CuGaCrO4 in P4122, tetragonal; r2SCAN+U; magnetization M: 0.00 μB per atom
RhPt4 in R-3m, rhombohedral; r2SCAN meta-GGA; magnetization M: 0.00 μB per atom